Simulation summary

gas-phase reaction Si(CF3)(NMe2)3 → Si(NMe2)3 + CF3 by a collision-limit estimate on PBE0-D3(BJ) (remark: not checked against measurements) -> upper-limit estimate of log10(k_∞ / s⁻¹) at T = 200 °C -20.3, upper-limit estimate of log10(k_∞ / s⁻¹) at T = 300 °C -13.3, upper-limit estimate of log10(k_∞ / s⁻¹) at T = 400 °C -8.4
gas-phase reaction BMe2(O2CH) → BMe2 + O2CH by a collision-limit estimate on ωB97M(2)//PBE0-D3(BJ) (remark: not checked against measurements) -> upper-limit estimate of log10(k_∞ / s⁻¹) at T = 200 °C -41.0, upper-limit estimate of log10(k_∞ / s⁻¹) at T = 300 °C -30.3, upper-limit estimate of log10(k_∞ / s⁻¹) at T = 400 °C -22.8
the gas-phase reaction SiMe2Cl2 → SiMeCl2 + Me by a collision-limit estimate on PBE0-D3(BJ) (remark: not checked against measurements) -> upper-limit estimate of log10(k_∞ / s⁻¹) at T = 200 °C -22.7, upper-limit estimate of log10(k_∞ / s⁻¹) at T = 300 °C -15.4, upper-limit estimate of log10(k_∞ / s⁻¹) at T = 400 °C -10.4
gas-phase reaction AuCl(thf) → AuCl + THF, thf: tetrahydrofuran by a collision-limit estimate on ωB97M-V//PBE0-D3(BJ) (remark: not checked against measurements) -> upper-limit estimate of log10(k_∞ / s⁻¹) at T = 200 °C 3.2, upper-limit estimate of log10(k_∞ / s⁻¹) at T = 300 °C 5.8, upper-limit estimate of log10(k_∞ / s⁻¹) at T = 400 °C 7.5
gas-phase reaction Zr(NMe2)3(OCH2CF3) → Zr(NMe2)3 + OCH2CF3 by a collision-limit estimate on ωB97M(2)//PBE0-D3(BJ) (remark: not checked against measurements) -> upper-limit estimate of log10(k_∞ / s⁻¹) at T = 200 °C -36.3, upper-limit estimate of log10(k_∞ / s⁻¹) at T = 300 °C -26.4, upper-limit estimate of log10(k_∞ / s⁻¹) at T = 400 °C -19.5
gas-phase reaction PtMe2(PMe3)2 → PtMe2(PMe3) + PMe3 by a collision-limit estimate on CCSD(T)//PBE0-D3(BJ) (remark: not checked against measurements) -> upper-limit estimate of log10(k_∞ / s⁻¹) at T = 200 °C -0.4, upper-limit estimate of log10(k_∞ / s⁻¹) at T = 300 °C 3.1, upper-limit estimate of log10(k_∞ / s⁻¹) at T = 400 °C 5.6
gas-phase reaction MoCl5(OiPr) → MoCl5 + OiPr by a collision-limit estimate on PBE0-D3(BJ) (remark: not checked against measurements) -> upper-limit estimate of log10(k_∞ / s⁻¹) at T = 200 °C -1.2, upper-limit estimate of log10(k_∞ / s⁻¹) at T = 300 °C 2.4, upper-limit estimate of log10(k_∞ / s⁻¹) at T = 400 °C 5.0
gas-phase reaction Sc(hfac)3 → Sc(hfac)2 + hfac, hfac: hexafluoroacetylacetonato by a collision-limit estimate on ωB97M-V//PBE0-D3(BJ) (remark: not checked against measurements; the functionals disagree widely) -> upper-limit estimate of log10(k_∞ / s⁻¹) at T = 200 °C -31.2, upper-limit estimate of log10(k_∞ / s⁻¹) at T = 300 °C -22.0, upper-limit estimate of log10(k_∞ / s⁻¹) at T = 400 °C -15.5
gas-phase reaction Ag(hfac)(NCMe) → Ag(hfac) + MeCN, NCMe: acetonitrile, hfac: hexafluoroacetylacetonato by a collision-limit estimate on r2SCAN-D4//PBE0-D3(BJ) (remark: not checked against measurements) -> upper-limit estimate of log10(k_∞ / s⁻¹) at T = 200 °C 4.1, upper-limit estimate of log10(k_∞ / s⁻¹) at T = 300 °C 6.3, upper-limit estimate of log10(k_∞ / s⁻¹) at T = 400 °C 7.9
gas-phase reaction Zn(nPr)2 → Zn(nPr) + nPr by a collision-limit estimate on PBE0-D3(BJ) (remark: not checked against measurements) -> upper-limit estimate of log10(k_∞ / s⁻¹) at T = 200 °C -9.0, upper-limit estimate of log10(k_∞ / s⁻¹) at T = 300 °C -3.8, upper-limit estimate of log10(k_∞ / s⁻¹) at T = 400 °C -0.2
the gas-phase reaction Zr(NEt2)(OMe)3 → Zr(OMe)3 + NEt2 by a collision-limit estimate on ωB97M-V//PBE0-D3(BJ) (remark: not checked against measurements) -> upper-limit estimate of log10(k_∞ / s⁻¹) at T = 200 °C -18.6, upper-limit estimate of log10(k_∞ / s⁻¹) at T = 300 °C -11.8, upper-limit estimate of log10(k_∞ / s⁻¹) at T = 400 °C -7.0
gas-phase reaction Rh(OAc)3 → Rh(OAc)2 + OAc by a collision-limit estimate on r2SCAN-D4//PBE0-D3(BJ) (remark: not checked against measurements; the program warned about an electronic state) -> upper-limit estimate of log10(k_∞ / s⁻¹) at T = 200 °C -12.9, upper-limit estimate of log10(k_∞ / s⁻¹) at T = 300 °C -7.2, upper-limit estimate of log10(k_∞ / s⁻¹) at T = 400 °C -3.1
gas-phase reaction SbMe2Ph → SbMe2 + Ph by a collision-limit estimate on PBE0-D3(BJ) (remark: not checked against measurements) -> upper-limit estimate of log10(k_∞ / s⁻¹) at T = 200 °C -12.0, upper-limit estimate of log10(k_∞ / s⁻¹) at T = 300 °C -6.6, upper-limit estimate of log10(k_∞ / s⁻¹) at T = 400 °C -2.8
gas-phase reaction BBr3(SMe2) → BBr3 + Me2S by a collision-limit estimate on PBE0-D3(BJ) (remark: not checked against measurements) -> upper-limit estimate of log10(k_∞ / s⁻¹) at T = 200 °C 8.6, upper-limit estimate of log10(k_∞ / s⁻¹) at T = 300 °C 10.3, upper-limit estimate of log10(k_∞ / s⁻¹) at T = 400 °C 11.4
gas-phase reaction SnMe3(NMe2) → SnMe2(NMe2) + Me by a collision-limit estimate on CCSD(T)//PBE0-D3(BJ) (remark: not checked against measurements) -> upper-limit estimate of log10(k_∞ / s⁻¹) at T = 200 °C -12.5, upper-limit estimate of log10(k_∞ / s⁻¹) at T = 300 °C -7.1, upper-limit estimate of log10(k_∞ / s⁻¹) at T = 400 °C -3.3
the gas-phase reaction Cu(C5Me5)2 → Cu(C5Me5) + C5Me5 by a collision-limit estimate on PBE0-D3(BJ) (remark: not checked against measurements; the functionals disagree widely) -> upper-limit estimate of log10(k_∞ / s⁻¹) at T = 200 °C -5.0, upper-limit estimate of log10(k_∞ / s⁻¹) at T = 300 °C -0.7, upper-limit estimate of log10(k_∞ / s⁻¹) at T = 400 °C 2.4